First-principles data

compound	space group	functional	remark	ħω_p of the lowest plasmon (most conductive polarisation or polarisation average) [eV]
CrB-type AlZr	Cmcm	r2SCAN, for the best-conducting or the mean polarisation	above a zero of ε1 at 2.79 eV that is too damped to count	16.23